DFT results

Compound, Space group, Functional, Result
RbScAu2Sb2, "P-3m1, trigonal", r²SCAN+rVV10, plasma frequency 2.51 eV; rms Fermi velocity 5.15 ×10⁵ m/s; resistivity times mean free path 46.7 ×10⁻¹⁶ Ω m²; lowest plasma frequency 0.37 eV; highest plasma frequency 3.07 eV; resistivity times mean free path along best axis 31.6 ×10⁻¹⁶ Ω m²
InGa, "Pmmn, orthorhombic", r2SCAN, plasma frequency 10.16 eV; rms Fermi velocity 14.7 ×10⁵ m/s; resistivity times mean free path 7.30 ×10⁻¹⁶ Ω m²; lowest plasma frequency 9.09 eV; highest plasma frequency 11.51 eV; resistivity times mean free path along best axis 5.90 ×10⁻¹⁶ Ω m²
CsRb4NaBi2, "P-6m2, hexagonal", r²SCAN+rVV10, plasma frequency 0.54 eV; rms Fermi velocity 2.58 ×10⁵ m/s; resistivity times mean free path 715 ×10⁻¹⁶ Ω m²
VFeCo4Ga2, "R-3m, rhombohedral", r2SCAN, plasma frequency 2.10 eV; rms Fermi velocity 2.62 ×10⁵ m/s; resistivity times mean free path 39.6 ×10⁻¹⁶ Ω m²; lowest plasma frequency 0.38 eV; highest plasma frequency 2.56 eV; resistivity times mean free path along best axis 27.2 ×10⁻¹⁶ Ω m²
Ti2NiIr, "Fmmm, orthorhombic", r2SCAN, plasma frequency 3.61 eV; rms Fermi velocity 2.73 ×10⁵ m/s; resistivity times mean free path 11.2 ×10⁻¹⁶ Ω m²; lowest plasma frequency 3.57 eV; highest plasma frequency 3.65 eV; resistivity times mean free path along best axis 11.1 ×10⁻¹⁶ Ω m²
YScAl3Si2, Cm, r2SCAN, plasma frequency 4.27 eV; rms Fermi velocity 6.64 ×10⁵ m/s; resistivity times mean free path 19.0 ×10⁻¹⁶ Ω m²; lowest plasma frequency 3.90 eV; highest plasma frequency 4.59 eV; resistivity times mean free path along best axis 17.2 ×10⁻¹⁶ Ω m²
TiIrAu, C2/m, r2SCAN, plasma frequency 3.62 eV; rms Fermi velocity 3.89 ×10⁵ m/s; resistivity times mean free path 15.8 ×10⁻¹⁶ Ω m²; lowest plasma frequency 3.06 eV; highest plasma frequency 3.88 eV; resistivity times mean free path along best axis 14.3 ×10⁻¹⁶ Ω m²
MgAu2Al2, "Pmmn, orthorhombic", r2SCAN, plasma frequency 6.57 eV; rms Fermi velocity 10.8 ×10⁵ m/s; resistivity times mean free path 12.9 ×10⁻¹⁶ Ω m²; lowest plasma frequency 4.88 eV; highest plasma frequency 7.40 eV; resistivity times mean free path along best axis 10.3 ×10⁻¹⁶ Ω m²
PdAg5, "Immm, orthorhombic", r2SCAN, plasma frequency 7.53 eV; rms Fermi velocity 12.0 ×10⁵ m/s; resistivity times mean free path 10.5 ×10⁻¹⁶ Ω m²; lowest plasma frequency 7.26 eV; highest plasma frequency 7.92 eV; resistivity times mean free path along best axis 9.55 ×10⁻¹⁶ Ω m²
TaSn2, "Fddd, orthorhombic", r2SCAN, plasma frequency 3.52 eV; rms Fermi velocity 4.57 ×10⁵ m/s; resistivity times mean free path 19.2 ×10⁻¹⁶ Ω m²; lowest plasma frequency 3.17 eV; highest plasma frequency 3.90 eV; resistivity times mean free path along best axis 15.5 ×10⁻¹⁶ Ω m²
Ba2CaAu4Ge3, "P-4m2, tetragonal", r2SCAN, plasma frequency 3.25 eV; rms Fermi velocity 4.87 ×10⁵ m/s; resistivity times mean free path 24.0 ×10⁻¹⁶ Ω m²; lowest plasma frequency 2.70 eV; highest plasma frequency 3.50 eV; resistivity times mean free path along best axis 20.9 ×10⁻¹⁶ Ω m²
Zr2CoAg, "P4/mmm, tetragonal", r2SCAN, plasma frequency 3.92 eV; rms Fermi velocity 3.85 ×10⁵ m/s; resistivity times mean free path 13.3 ×10⁻¹⁶ Ω m²; lowest plasma frequency 2.25 eV; highest plasma frequency 4.52 eV; resistivity times mean free path along best axis 9.95 ×10⁻¹⁶ Ω m²
SrLa3Co8P8, "P4/mmm, tetragonal", r2SCAN, plasma frequency 3.82 eV; rms Fermi velocity 4.09 ×10⁵ m/s; resistivity times mean free path 15.1 ×10⁻¹⁶ Ω m²; lowest plasma frequency 2.69 eV; highest plasma frequency 4.27 eV; resistivity times mean free path along best axis 12.1 ×10⁻¹⁶ Ω m²
Y4PdSe2S, "P2/m, monoclinic", r2SCAN, plasma frequency 2.88 eV; rms Fermi velocity 3.96 ×10⁵ m/s; resistivity times mean free path 24.9 ×10⁻¹⁶ Ω m²; lowest plasma frequency 2.59 eV; highest plasma frequency 3.32 eV; resistivity times mean free path along best axis 19.8 ×10⁻¹⁶ Ω m²
Zr3N2, "Immm, orthorhombic", r2SCAN, plasma frequency 4.28 eV; rms Fermi velocity 5.13 ×10⁵ m/s; resistivity times mean free path 14.5 ×10⁻¹⁶ Ω m²; lowest plasma frequency 3.34 eV; highest plasma frequency 5.52 eV; resistivity times mean free path along best axis 9.27 ×10⁻¹⁶ Ω m²
Ti6Nb2Al, C2/m, r2SCAN, plasma frequency 2.50 eV; rms Fermi velocity 2.11 ×10⁵ m/s; resistivity times mean free path 18.4 ×10⁻¹⁶ Ω m²; lowest plasma frequency 2.24 eV; highest plasma frequency 2.82 eV; resistivity times mean free path along best axis 15.6 ×10⁻¹⁶ Ω m²
Y3FeC4, Immm, r2SCAN, plasma frequency 1.95 eV; rms Fermi velocity 2.64 ×10⁵ m/s; resistivity times mean free path 40.0 ×10⁻¹⁶ Ω m²; lowest plasma frequency 1.61 eV; highest plasma frequency 2.45 eV; resistivity times mean free path along best axis 26.3 ×10⁻¹⁶ Ω m²
ScPd7As2, "I4/mmm, tetragonal", r2SCAN, plasma frequency 3.99 eV; rms Fermi velocity 5.01 ×10⁵ m/s; resistivity times mean free path 18.1 ×10⁻¹⁶ Ω m²; lowest plasma frequency 3.81 eV; highest plasma frequency 4.07 eV; resistivity times mean free path along best axis 16.3 ×10⁻¹⁶ Ω m²
HfPd6Au5, "Cmmm, orthorhombic", r2SCAN, plasma frequency 4.76 eV; rms Fermi velocity 6.60 ×10⁵ m/s; resistivity times mean free path 15.4 ×10⁻¹⁶ Ω m²; lowest plasma frequency 4.66 eV; highest plasma frequency 4.87 eV; resistivity times mean free path along best axis 14.8 ×10⁻¹⁶ Ω m²
Ti4C3Sb, P63/mmc, r2SCAN, plasma frequency 4.13 eV; rms Fermi velocity 5.46 ×10⁵ m/s; resistivity times mean free path 17.5 ×10⁻¹⁶ Ω m²; lowest plasma frequency 2.59 eV; highest plasma frequency 4.71 eV; resistivity times mean free path along best axis 13.9 ×10⁻¹⁶ Ω m²
Cr4GeC2S, "P-6m2, hexagonal", r2SCAN, plasma frequency 2.50 eV; rms Fermi velocity 2.92 ×10⁵ m/s; resistivity times mean free path 27.3 ×10⁻¹⁶ Ω m²; lowest plasma frequency 0.97 eV; highest plasma frequency 2.98 eV; resistivity times mean free path along best axis 20.1 ×10⁻¹⁶ Ω m²
Sc6CoNi5, "Cmmm, orthorhombic", r2SCAN, plasma frequency 3.74 eV; rms Fermi velocity 3.97 ×10⁵ m/s; resistivity times mean free path 15.1 ×10⁻¹⁶ Ω m²; lowest plasma frequency 2.58 eV; highest plasma frequency 4.97 eV; resistivity times mean free path along best axis 9.63 ×10⁻¹⁶ Ω m²
Co3ZnAl4, P4/mmm, r2SCAN, plasma frequency 3.73 eV; rms Fermi velocity 5.50 ×10⁵ m/s; resistivity times mean free path 20.1 ×10⁻¹⁶ Ω m²; lowest plasma frequency 1.93 eV; highest plasma frequency 4.36 eV; resistivity times mean free path along best axis 14.8 ×10⁻¹⁶ Ω m²
strontium-intercalated graphite (SrC6), -, r2SCAN, plasma frequency 5.76 eV; rms Fermi velocity 7.96 ×10⁵ m/s; resistivity times mean free path 12.3 ×10⁻¹⁶ Ω m²; lowest plasma frequency 3.05 eV; highest plasma frequency 6.71 eV; resistivity times mean free path along best axis 9.22 ×10⁻¹⁶ Ω m²
Tb4Mg3Co2, "P2/m, monoclinic", r2SCAN, plasma frequency 1.99 eV; rms Fermi velocity 2.37 ×10⁵ m/s; resistivity times mean free path 32.6 ×10⁻¹⁶ Ω m²; lowest plasma frequency 1.63 eV; highest plasma frequency 2.44 eV; resistivity times mean free path along best axis 25.2 ×10⁻¹⁶ Ω m²
Y3RhIr2In2Ge, "Amm2, orthorhombic", r2SCAN, plasma frequency 3.23 eV; rms Fermi velocity 3.61 ×10⁵ m/s; resistivity times mean free path 18.8 ×10⁻¹⁶ Ω m²; lowest plasma frequency 2.50 eV; highest plasma frequency 4.23 eV; resistivity times mean free path along best axis 11.3 ×10⁻¹⁶ Ω m²
Mg2IrCu, P4/mmm, r2SCAN, plasma frequency 6.25 eV; rms Fermi velocity 8.50 ×10⁵ m/s; resistivity times mean free path 11.1 ×10⁻¹⁶ Ω m²; lowest plasma frequency 3.67 eV; highest plasma frequency 7.20 eV; resistivity times mean free path along best axis 8.43 ×10⁻¹⁶ Ω m²
Y5Sn3Se, "P6_3/mcm, hexagonal", r2SCAN, plasma frequency 1.55 eV; rms Fermi velocity 2.20 ×10⁵ m/s; resistivity times mean free path 49.1 ×10⁻¹⁶ Ω m²; lowest plasma frequency 1.49 eV; highest plasma frequency 1.68 eV; resistivity times mean free path along best axis 37.6 ×10⁻¹⁶ Ω m²
ThCu2In, "P6_3/mmc, hexagonal", r2SCAN, plasma frequency 3.43 eV; rms Fermi velocity 3.86 ×10⁵ m/s; resistivity times mean free path 18.2 ×10⁻¹⁶ Ω m²; lowest plasma frequency 3.38 eV; highest plasma frequency 3.52 eV; resistivity times mean free path along best axis 15.9 ×10⁻¹⁶ Ω m²
FeAgAl2, "P4/mmm, tetragonal", r2SCAN, plasma frequency 4.76 eV; rms Fermi velocity 6.39 ×10⁵ m/s; resistivity times mean free path 14.6 ×10⁻¹⁶ Ω m²; lowest plasma frequency 3.53 eV; highest plasma frequency 5.27 eV; resistivity times mean free path along best axis 12.2 ×10⁻¹⁶ Ω m²
La3Co4Ga4, "I-43m, cubic", r2SCAN, plasma frequency 1.33 eV; rms Fermi velocity 1.51 ×10⁵ m/s; resistivity times mean free path 45.3 ×10⁻¹⁶ Ω m²
TiCu2Zn2, "Immm, orthorhombic", r2SCAN, plasma frequency 3.97 eV; rms Fermi velocity 4.26 ×10⁵ m/s; resistivity times mean free path 14.4 ×10⁻¹⁶ Ω m²; lowest plasma frequency 2.81 eV; highest plasma frequency 5.02 eV; resistivity times mean free path along best axis 9.95 ×10⁻¹⁶ Ω m²